{"compound": "BaFe2Ta2O9", "space_group": "I4/mmm, No. 139", "method": "PBE+U", "net magnetic moment μ [Bohr magnetons per atom]": 0.0}
{"compound": "Ba2V3O9", "space_group": "P21, No. 4", "method": "PBE+U", "net magnetic moment μ [Bohr magnetons per atom]": 0.1}